{"formula": "4H-SiC", "sg": "P63mc", "case": "C on Si's site next to interstitial H, on the hexagonal site of Si, net spin 0 μB at charge +1 and 1 μB at charge 0, in a metastable form at charge +1", "xc": "HSE06", "remark": "such energies were too low in their lab check", "vertical luminescence energy for conduction-band electron capture, initial defect charge +1 [eV]": 1.37, "vertical photoionization energy for electron emission from charge state 0 [eV]": 2.04, "Eem^vert (h⁺ capture, initial q = 0) [eV]": 1.10, "vertical hole photoionization energy of the defect in charge state +1 [eV]": 1.77}
{"formula": "monoclinic hafnium oxide", "sg": "P21/c, monoclinic", "case": "Na(Hf) defect, net spin 1 μB at charge 0 and 0 μB at charge -1, in a metastable form at charge -1", "xc": "HSE06", "remark": "the host also self-traps holes; such energies were too low in their lab check", "Eem^vert (h⁺ capture, initial q = -1) [eV]": 0.13, "vertical hole photoionization energy of the defect in charge state 0 [eV]": 3.31}
{"formula": "beta-Ga2O3", "sg": "C2/m", "case": "C on O's site, on the O site with 3 Ga neighbours at a mean 1.91 Å, net spin 1 μB at charge +3 and 0 μB at charge +2, in a metastable form at charge +2", "xc": "HISS", "remark": "it has rearranged away from the named sites; one charge is never the lowest (negative U); such values missed their lab check", "vertical luminescence energy for conduction-band electron capture, initial defect charge +3 [eV]": 0.24, "vertical photoionization energy for electron emission from charge state +2 [eV]": 3.90}
{"formula": "wurtzite GaN", "sg": "P63mc", "case": "Ca on Ga's site, net spin 1 μB at charge 0 and 0 μB at charge -1", "xc": "DD-r²SCAN", "remark": "such values missed their lab check", "vertical luminescence energy for conduction-band electron capture, initial defect charge 0 [eV]": 2.24, "vertical hole photoionization energy of the defect in charge state 0 [eV]": 1.45}
{"formula": "β-Si3N4", "sg": "P63/m", "case": "N on Si's site, net spin 0 μB at charge +1 and 1 μB at charge 0", "xc": "HSE06", "remark": "such energies were too low in their lab check", "vertical luminescence energy for conduction-band electron capture, initial defect charge +1 [eV]": 2.04, "vertical photoionization energy for electron emission from charge state 0 [eV]": 5.65, "Eem^vert (h⁺ capture, initial q = 0) [eV]": 0.11, "vertical hole photoionization energy of the defect in charge state +1 [eV]": 3.72}
{"formula": "diamond cubic silicon", "case": "Cr(i) defect, net spin 5 μB at charge +1 and 4 μB at charge 0", "xc": "HSE06", "remark": "one charge would lose its carrier to a band; depends on the cell's size; such energies were too low in their lab check", "Eem^vert (h⁺ capture, initial q = 0) [eV]": 1.13}
{"formula": "hexagonal lanthanum oxide", "case": "H(i) defect, net spin 1 μB at charge 0 and 0 μB at charge -1, in a metastable form at charge 0", "xc": "DD-r²SCAN", "remark": "one charge is never the lowest (negative U); such values missed their lab check", "vertical luminescence energy for conduction-band electron capture, initial defect charge 0 [eV]": 2.48, "vertical photoionization energy for electron emission from charge state -1 [eV]": 5.04}
{"formula": "monoclinic InGaZnO4 (IGZO)", "sg": "P2/m, monoclinic", "case": "S(O) defect, with its cations ordered, on the O site with 1 Ga + 3 In neighbours at a mean 2.15 Å, net spin 1 μB at charge +5 and 0 μB at charge +4, in a metastable form at charge +4", "xc": "HISS", "remark": "it has rearranged away from the named sites; one charge is never the lowest (negative U); an unsure charge correction; such values missed their lab check", "vertical luminescence energy for conduction-band electron capture, initial defect charge +5 [eV]": 1.43, "vertical hole photoionization energy of the defect in charge state +5 [eV]": 2.62}
{"formula": "α-quartz silica", "case": "C(O) defect, net spin 1 μB at charge +1 and 2 μB at charge 0, in a metastable form at charge 0", "xc": "DD-r²SCAN", "remark": "one charge is never the lowest (negative U); such values missed their lab check", "vertical luminescence energy for conduction-band electron capture, initial defect charge +1 [eV]": 0.82, "vertical photoionization energy for electron emission from charge state 0 [eV]": 6.71, "Eem^vert (h⁺ capture, initial q = 0) [eV]": 3.87, "vertical hole photoionization energy of the defect in charge state +1 [eV]": 9.76}
{"formula": "monoclinic zirconia", "case": "Os(Zr) defect, net spin 2 μB at charge 0 and 1 μB at charge -1", "xc": "HISS", "remark": "such values missed their lab check", "vertical luminescence energy for conduction-band electron capture, initial defect charge 0 [eV]": 1.11, "vertical photoionization energy for electron emission from charge state -1 [eV]": 2.98}
{"formula": "sinoite (disilicon dinitride oxide)", "case": "Al(Si) defect, net spin 1 μB at charge 0 and 0 μB at charge -1", "xc": "HSE06", "remark": "such energies were too low in their lab check", "vertical luminescence energy for conduction-band electron capture, initial defect charge 0 [eV]": 4.78, "vertical hole photoionization energy of the defect in charge state 0 [eV]": 1.82}
{"formula": "wurtzite AlN", "sg": "P63mc", "case": "Be on Al's site next to a vacancy of Al, net spin 1 μB at charge +1 and 0 μB at charge 0, in a metastable form at charge 0", "xc": "DD-r²SCAN", "remark": "the same atoms are lower as another defect; such values missed their lab check", "vertical luminescence energy for conduction-band electron capture, initial defect charge +1 [eV]": 3.64, "vertical photoionization energy for electron emission from charge state 0 [eV]": 5.33, "Eem^vert (h⁺ capture, initial q = 0) [eV]": 1.32, "vertical hole photoionization energy of the defect in charge state +1 [eV]": 3.00}
{"formula": "monoclinic HfZrO4 (HZO)", "sg": "Pc, monoclinic", "case": "Mg(Hf) defect, net spin 1 μB at charge +1 and 0 μB at charge 0, in a metastable form at charge 0", "xc": "HISS", "remark": "the same atoms are lower as another defect; such values missed their lab check", "vertical luminescence energy for conduction-band electron capture, initial defect charge +1 [eV]": 3.47}
{"formula": "zincblende gallium phosphide", "case": "W(Ga) defect, net spin 1 μB at charge 0 and 0 μB at charge -1", "xc": "DD-r²SCAN", "remark": "such values missed their lab check", "vertical luminescence energy for conduction-band electron capture, initial defect charge 0 [eV]": 0.72, "vertical photoionization energy for electron emission from charge state -1 [eV]": 0.88, "Eem^vert (h⁺ capture, initial q = -1) [eV]": 1.47, "vertical hole photoionization energy of the defect in charge state 0 [eV]": 1.63}
{"formula": "alpha-Al2O3", "sg": "R-3c", "case": "Rh on Al's site, net spin 1 μB at charge +1 and 0 μB at charge 0", "xc": "DD-r²SCAN", "remark": "such values missed their lab check", "vertical luminescence energy for conduction-band electron capture, initial defect charge +1 [eV]": 6.70, "vertical photoionization energy for electron emission from charge state 0 [eV]": 8.71, "Eem^vert (h⁺ capture, initial q = 0) [eV]": 1.44, "vertical hole photoionization energy of the defect in charge state +1 [eV]": 3.45}